DFT results

Task: estimate the transition-state theory on optB88-vdW//r2SCAN+rVV10 result for trimethylamine adsorbed on methylated a-SiO₂ representing SiOCH, with surface densities of 2.8 nm⁻² for Si-CH₃ and 1.4 nm⁻² for OH (1.45 nm² of surface per supercell) (remark: not checked against measurements; one patch of a glass that a learned potential made; the slab may have a lower form).
Answer: activation energy of non-dissociative desorption at 250 °C (Arrhenius) 0.82 eV, log10 of the rate coefficient for molecular desorption in s⁻¹ at 150 °C 6.4, log10 of the rate coefficient for molecular desorption in s⁻¹ at 250 °C 8.3, log10 of the rate coefficient for molecular desorption in s⁻¹ at 350 °C 9.5 and log10 of the rate coefficient for molecular desorption in s⁻¹ at 450 °C 10.4

Task: estimate the transition-state theory on rev-vdW-DF2//r2SCAN+rVV10 result for pentakis(dimethylamido)tantalum adsorbed on a full inhibitor layer of acetylacetone (enol) (bound by Hacac → C5H7O2* + ½ H2; 2.7 per nm²), less one molecule per cell, on bare (110) face of tungsten (1.48 nm² of surface per supercell) (remark: not checked against measurements; with estimated vibrations).
Answer: activation energy of non-dissociative desorption at 250 °C (Arrhenius) 0.79 eV, log10 of the rate coefficient for molecular desorption in s⁻¹ at 150 °C 10.2 and log10 of the rate coefficient for molecular desorption in s⁻¹ at 250 °C 12.0